DFT results

## Al2 Ga1 Sb3 [#119], uniaxially strained by +1% along [001], zero transverse strain
DFT (PBEsol) results
mean distance to the nearest neighbour: 2.670 Å
shortest distance from Al to its first shell of neighbours: 2.676 Å
longest distance from Al to its first shell of neighbours: 2.678 Å

## Al2 As1 Ga1 Sr1 [#156]
DFT (PBEsol) results
volume: 23.2 Å³ per atom

## Mo3RuNi2Si3 [P3m1], +0.5% biaxial strain in the (0001) plane
SevenNet-l3i5 (machine-learned potential) results
volume: 15.0 Å³ per atom

## MoSeTe [P-6m2]
rev-vdW-DF2 results
theoretical band gap: 0.56 eV